Calculated properties

Formula & Space group & System & Theory & Remark & Result \\
\hline
Y2Te5 & Cmcm & - & Boltzmann equation in r²SCAN+rVV10 & - & average relative linewidth ⟨Γ/ω⟩ at 300 K from the r2SCAN phonon Boltzmann equation 1.64 % \\
Na$_2$CrO$_4$ (sodium chromate(VI)) & Cmcm, no. 63 & - & Boltzmann equation in r²SCAN & - & average relative linewidth ⟨Γ/ω⟩ at 300 K from the r2SCAN phonon Boltzmann equation 16.70 % \\
CaGeTe$_2$ & R$\bar{3}$m, no. 166 & temperature: 300 & Boltzmann equation in r²SCAN+rVV10 & - & average relative linewidth ⟨Γ/ω⟩ at 300 K from the r2SCAN phonon Boltzmann equation 10.87 % \\
YWN2 & P-1 & temperature: 300, grain: 20 & Boltzmann equation in r²SCAN & - & average relative linewidth ⟨Γ/ω⟩ at 300 K from the r2SCAN phonon Boltzmann equation 0.70 %; proportion of κ$_L$ due to wave-like phonon tunnelling at 300 K (Boltzmann equation, r2SCAN) 1.35 % \\
AuY$_4$Te$_3$ & R$\bar{3}$m, no. 166 & temperature: 300 & Boltzmann equation in r²SCAN+rVV10 & - & average relative linewidth ⟨Γ/ω⟩ at 300 K from the r2SCAN phonon Boltzmann equation 1.49 %; proportion of κ$_L$ due to wave-like phonon tunnelling at 300 K (Boltzmann equation, r2SCAN) 6.64 % \\
TlTeI3 & P1 & - & Boltzmann equation in r²SCAN & - & average relative linewidth ⟨Γ/ω⟩ at 300 K from the r2SCAN phonon Boltzmann equation 20.83 % \\
LiV$_3$O$_8$ (lithium trivanadate) & P2$_1$/m, no. 11 & - & Boltzmann equation in r²SCAN+rVV10 & - & average relative linewidth ⟨Γ/ω⟩ at 300 K from the r2SCAN phonon Boltzmann equation 32.00 % \\
In$_3$BiTe$_2$ & P$\bar{3}$m1, no. 164 & temperature: 300, grain: 20 & Boltzmann equation in r²SCAN+rVV10 & - & average relative linewidth ⟨Γ/ω⟩ at 300 K from the r2SCAN phonon Boltzmann equation 3.50 % \\
Sn$_5$Te$_6$ & C2/m, no. 12 & temperature: 300 & Boltzmann equation in r²SCAN & - & average relative linewidth ⟨Γ/ω⟩ at 300 K from the r2SCAN phonon Boltzmann equation 3.91 % \\
Gd3GaO & Pnma & temperature: 300 & Boltzmann equation in r²SCAN & - & average relative linewidth ⟨Γ/ω⟩ at 300 K from the r2SCAN phonon Boltzmann equation 2.35 %; proportion of κ$_L$ due to wave-like phonon tunnelling at 300 K (Boltzmann equation, r2SCAN) 7.75 % \\
Ba$_2$SiTe$_4$ & P2$_1$/m, no. 11 & - & Boltzmann equation in r²SCAN+rVV10 & - & average relative linewidth ⟨Γ/ω⟩ at 300 K from the r2SCAN phonon Boltzmann equation 11.15 % \\
Y4Te7 & C2/m & temperature: 300 & Boltzmann equation in r²SCAN+rVV10 & - & average relative linewidth ⟨Γ/ω⟩ at 300 K from the r2SCAN phonon Boltzmann equation 10.27 % \\
Ge$_5$Te$_6$ & R$\bar{3}$m, no. 166 & - & Boltzmann equation in r²SCAN+rVV10 & - & average relative linewidth ⟨Γ/ω⟩ at 300 K from the r2SCAN phonon Boltzmann equation 2.44 % \\
ScLi$_5$O$_4$ & Pbca, no. 61 & temperature: 300 & Boltzmann equation in r²SCAN & - & average relative linewidth ⟨Γ/ω⟩ at 300 K from the r2SCAN phonon Boltzmann equation 3.03 %; proportion of κ$_L$ due to wave-like phonon tunnelling at 300 K (Boltzmann equation, r2SCAN) 22.74 % \\
TlCsTe$_5$ & Cmcm, no. 63 & - & Boltzmann equation in r²SCAN+rVV10 & - & average relative linewidth ⟨Γ/ω⟩ at 300 K from the r2SCAN phonon Boltzmann equation 9.50 % \\
HgMg$_2$Se$_3$ & Cc, no. 9 & - & Boltzmann equation in r²SCAN+rVV10 & - & average relative linewidth ⟨Γ/ω⟩ at 300 K from the r2SCAN phonon Boltzmann equation 2.90 %; average lattice thermal conductivity at 300 K (r2SCAN+rVV10) 1.27 W m⁻¹ K⁻¹ \\
Sc2GeTe4 & C2/m & - & Boltzmann equation in r²SCAN & - & average relative linewidth ⟨Γ/ω⟩ at 300 K from the r2SCAN phonon Boltzmann equation 8.58 % \\
Mn$_2$Rb$_3$Br$_7$ & I4/mmm, no. 139 & - & Boltzmann equation in r²SCAN & - & average relative linewidth ⟨Γ/ω⟩ at 300 K from the r2SCAN phonon Boltzmann equation 27.64 % \\
Pm$_3$TlTe$_2$ & C2/c, no. 15 & - & Boltzmann equation in r²SCAN+rVV10 & - & average relative linewidth ⟨Γ/ω⟩ at 300 K from the r2SCAN phonon Boltzmann equation 0.49 % \\
GaLaTe$_2$ & P2$_1$/m, no. 11 & - & Boltzmann equation in r²SCAN & - & average relative linewidth ⟨Γ/ω⟩ at 300 K from the r2SCAN phonon Boltzmann equation 11.53 % \\
Tl2GeS3 & P-1 & - & Boltzmann equation in r²SCAN+rVV10 & relaxed again to a volume 10% smaller than its try's & average relative linewidth ⟨Γ/ω⟩ at 300 K from the r2SCAN phonon Boltzmann equation 8.04 % \\
NbSbO$_5$ & C2/c, no. 15 & - & Boltzmann equation in r²SCAN & - & average relative linewidth ⟨Γ/ω⟩ at 300 K from the r2SCAN phonon Boltzmann equation 10.70 % \\
γ-copper monobromide & F$\bar{4}$3m, no. 216 & - & Boltzmann equation in r²SCAN & - & average relative linewidth ⟨Γ/ω⟩ at 300 K from the r2SCAN phonon Boltzmann equation 20.60 % \\
In$_2$Te & P$\bar{3}$m1, no. 164 & - & Boltzmann equation in r²SCAN & - & average relative linewidth ⟨Γ/ω⟩ at 300 K from the r2SCAN phonon Boltzmann equation 7.42 % \\
Mn2V3O8 & P63mc & temperature: 300 & Boltzmann equation in r²SCAN+rVV10 & - & average relative linewidth ⟨Γ/ω⟩ at 300 K from the r2SCAN phonon Boltzmann equation 2.95 %; proportion of κ$_L$ due to wave-like phonon tunnelling at 300 K (Boltzmann equation, r2SCAN) 12.47 % \\
NaClO3 & P213 & - & Boltzmann equation in r²SCAN & - & average relative linewidth ⟨Γ/ω⟩ at 300 K from the r2SCAN phonon Boltzmann equation 8.10 % \\
Ag$_2$GeTe$_2$Se & Cmc2$_1$, no. 36 & - & Boltzmann equation in r²SCAN & - & average relative linewidth ⟨Γ/ω⟩ at 300 K from the r2SCAN phonon Boltzmann equation 8.29 % \\
LaAgOS (lanthanum silver oxysulfide) & P4/nmm, no. 129 & - & Boltzmann equation in r²SCAN & - & average relative linewidth ⟨Γ/ω⟩ at 300 K from the r2SCAN phonon Boltzmann equation 12.76 % \\
Bi$_2$GeTe$_4$ & R$\bar{3}$m, no. 166 & - & Boltzmann equation in r²SCAN+rVV10 & - & average relative linewidth ⟨Γ/ω⟩ at 300 K from the r2SCAN phonon Boltzmann equation 8.61 % \\
Tl$_3$NaTe$_2$ & C2/m, no. 12 & - & Boltzmann equation in r²SCAN+rVV10 & - & average relative linewidth ⟨Γ/ω⟩ at 300 K from the r2SCAN phonon Boltzmann equation 15.90 % \\
CaC$_2$O$_4$ (calcium ethanedioate) & Pmna, no. 53 & - & Boltzmann equation in r²SCAN & - & average relative linewidth ⟨Γ/ω⟩ at 300 K from the r2SCAN phonon Boltzmann equation 9.20 % \\
CaB$_2$C$_6$ & P6/mmm, no. 191 & temperature: 300 & Boltzmann equation in r²SCAN+rVV10 & - & average relative linewidth ⟨Γ/ω⟩ at 300 K from the r2SCAN phonon Boltzmann equation 1.00 %; proportion of κ$_L$ due to wave-like phonon tunnelling at 300 K (Boltzmann equation, r2SCAN) 1.00 % \\